DFT results

Cr3Se4, 2D form, uniaxially strained by +1% along a shortest lattice vector by PW91 -> density of electronic states g(E) within roughly 0.2 eV on either side of the Fermi level 0.470 states/eV per atom, spin polarisation near the Fermi level 95.06 %, maximum site-projected spin moment 3.345 μB
orthorhombic Si4CGe3 (space group No. 38), -1.5% strain applied along the [100] axis by PBEsol -> density of electronic states g(E) within roughly 0.2 eV on either side of the Fermi level 0.133 states/eV per atom
WC-type niobium mononitride (space group No. 187) by optB86b-vdW -> density of electronic states g(E) within roughly 0.2 eV on either side of the Fermi level 0.111 states/eV per atom, total energy with respect to the P63/mmc structure (form 1) -210.7 meV atom⁻¹
orthorhombic HfW2Si6 (space group No. 21) by optB86b-vdW (remark: doubtful: the average over energy may be far from the value at the Fermi level itself, and can even change the other way) -> density of electronic states g(E) within roughly 0.2 eV on either side of the Fermi level 0.249 states/eV per atom